formula	space group	case	method	remark	top optical phonon [cm-1]
LuHfN	No. 187	using the ScHfN cell parameters	PBEsol	without LO-TO splitting	597
Cd3S2Se	Cmc21	-	r²SCAN	without LO-TO splitting	285
Ti6Nb2VZn3	No. 65	(001) in-plane biaxial strain of -2.4%	PBEsol	without LO-TO splitting	268
SnGe4O9	No. 5	-	MACE-MPA-0 (machine-learned potential)	without LO-TO splitting	861
NiAs-type IrSn	P63/mmc	-	r²SCAN	without LO-TO splitting	173
CoPS	Pmn21	-	PET-OMat-S (machine-learned potential)	without LO-TO splitting	447
ScIn2GaN4	No. 156	-	r²SCAN	without LO-TO splitting	685
stannite-type Ag2ZnGeS4	-	-	PET-MAD-S 1.6 (machine-learned potential)	without LO-TO splitting	359
Ni5SnSb	No. 123	-	HSE06	without LO-TO splitting	261
Mg3RhGa2	No. 71	+2% [100] uniaxial strain, lateral dimensions fixed	MACE-MPA-0 (machine-learned potential)	doubtful: it relaxed to a cell whose proportions differ from the given one's by over 8%; without LO-TO splitting	261
KCa2InI6	No. 146	-	r²SCAN	without LO-TO splitting	175
SrSnNb2O8	No. 12	-	HSE06	without LO-TO splitting	936
Sb2Al3P5	No. 119	external pressure of 3 GPa	PBEsol	without LO-TO splitting	469
Sn2Ge2SSe3	R3m	+0.75% uniaxial strain along [11-20]	PBEsol	doubtful: it relaxed to a cell whose proportions differ from the given one's by over 8%; without LO-TO splitting	217
HfSn2O6	P-31m	-	HSE06	without LO-TO splitting	733
Nb2Pd3	Immm	+1.5% uniaxial strain along [010]	PBEsol	without LO-TO splitting	209